Calculated properties

Task: estimate the r²SCAN result for YPd2Al3 (space group P6/mmm).
Answer: V/N 17.4 Å³ per atom